According to r2SCAN ΔSCF on r2SCAN+rVV10 geometries, an N atom (in C11H24HfN3; bonded to H, 2 C and Hf; donating an H bond to O) of reacted HfCp(NMe2)3 (split into C9H17HfN2 (on O) and C2H7N (with H from the slab, with no bond to the surface)) on amorphous HfO2 with 6.7 OH per nm² (coverage 0.84 per nm²) (remark: not checked against measurements; one small patch, and a learned potential made the glass; other products may be lower) has a core-level shift of N 1s, referenced to N bonded to 2 C and Hf in isolated HfCp(NMe2)3, mean of 3 such atoms of 0.60 eV, an initial-state N 1s chemical shift relative to N bonded to 2 C and Hf in gaseous HfCp(NMe2)3, averaged over 3 such sites of 1.04 eV and a final-state (screening) part of the N 1s shift relative to N bonded to 2 C and Hf in gaseous HfCp(NMe2)3, a mean over 3 such atoms of -0.44 eV.